crystal & space group & system & theory & remark & result & lab value \\
\hline
trigonal As2 Be2 K1 Li1 & P$\bar{3}$m1 & - & PET-MAD-S 1.6 (machine-learned potential) & - & elastic constant C44 23.06 GPa; Poisson's ratio (Hill average) 0.194; longitudinal speed of sound in a polycrystal 5.647 km/s; transverse speed of sound in a polycrystal 3.480 km/s; elastic Debye temperature 427.9 K & - \\
cubic Nb1 P1 Ru1 & F$\bar{4}$3m & - & HSE06 & - & bulk modulus 227 GPa & - \\
rhombohedral In2 N2 Zr1 & R$\bar{3}$m & - & rVV10 & without LO-TO splitting & top optical phonon 538 cm⁻¹ & - \\
trigonal Ag1 Zn2 & P$\bar{3}$m1 & on the lattice of PtZn2 & HSE06 & - & calculated band gap 0.00 eV & - \\
Ti$_{2}$InC MAX phase & - & - & r2SCAN & - & volume 15.0 Å³ per atom & - \\
orthorhombic Fe1 V5 & Cmmm & - & HISS & - & density of states within about 0.2 eV of the Fermi level 0.580 states/eV per atom & - \\
rhombohedral As2 Cu3 K3 & R$\bar{3}$m & - & PBEsol & without LO-TO splitting & top optical phonon 294 cm⁻¹ & - \\
Ir3P3I5Cl & P31m & - & vdW-DF2 & - & volume 28.1 Å³ per atom & - \\
BeMgZn2Te4 & P-42m & - & PET-OMat-S (machine-learned potential) & without LO-TO splitting & top optical phonon 402 cm⁻¹ & - \\
CuAu-ordered CuInSe$_{2}$ & - & - & r2SCAN+D3(BJ)-ATM & - & energy of formation -0.54 eV per atom & CuInSe2 (I-42d): formation enthalpy = -200 kJ/mol \\
orthorhombic Br3 Cs1 Cu1 Fr3 & Amm2 & - & PBEsol & - & volume 48.4 Å³ per atom & - \\
MgZn4SeTe4 & R3m & at 2 GPa & r2SCAN & - & volume 27.3 Å³ per atom & - \\
tetragonal As2 In3 N1 & I$\bar{4}$m2 & - & PBEsol & - & bulk modulus 72 GPa & - \\
monoclinic Cl1 Li1 O2 & C2/c & - & PBEsol+D3 & - & mean electron mass 0.67 electron masses & - \\
rhombohedral Pt1 Se6 Sn2 & R$\bar{3}$ & - & vdW-DF-cx & doubtful: it includes the strain energy of another functional's geometry & energy of formation -0.41 eV per atom & - \\
tetragonal Ru2 Zn1 Zr1 & P4/mmm & - & r2SCAN+SOC & - & density of states within about 0.2 eV of the Fermi level 1.054 states/eV per atom; mean Fermi velocity 3.109 10⁵ m/s & - \\
monoclinic Ge1 Nb2 O8 Sr1 & C2/m & -3% biaxial strain in the (001) plane & HSE06 & - & volume 14.7 Å³ per atom & - \\
La4Cu4O4SSe3 & P4mm & - & r2SCAN & without LO-TO splitting & top optical phonon 531 cm⁻¹ & - \\
Li2TaNbO6 & P1 & - & r2SCAN+D3(BJ) & - & volume 12.1 Å³ per atom & - \\
rhombohedral ordered Mg$_{0.4}$Cd$_{0.6}$S & R3m & -0.75% biaxial strain in the (0001) plane & MS1 & - & volume 24.3 Å³ per atom & - \\
monoclinic Ag1 Rb1 S4 Sb2 & C2 & - & HSE06 & - & calculated band gap 1.97 eV & - \\
tetragonal ordered Zr$_{0.5}$Hf$_{0.5}$Ir$_{3}$ & P4/mmm & - & PET-MAD-S 1.6 (machine-learned potential) & - & volume 15.4 Å³ per atom & - \\
cubic Al1 Co1 Hf1 Ru1 & F$\bar{4}$3m & - & PET-OMat-S (machine-learned potential) & without LO-TO splitting & top optical phonon 285 cm⁻¹ & - \\
Cs2Au2Se3S & Amm2 & - & HSE06 & - & volume 32.7 Å³ per atom & - \\